Computed values

W2Te3S [Cm], sheet, 1 layer / rev-vdW-DF2 / ionization potential: 4.97 eV